DFT results

r²SCAN+rVV10 gives PbBi2TeSe3 (space group P21/m) a magnetic moment per atom of 0.00 μB/atom.
HSE06+D3 predicts that BaSn3S4 (space group P21/m) has a magnetic moment per atom of 0.00 μB/atom.
r²SCAN predicts that ThZr2Fe9 (space group R-3m) has a magnetic moment per atom of 1.51 μB/atom.
r²SCAN gives GeNi (space group P4/nmm) a magnetic moment per atom of 0.00 μB/atom.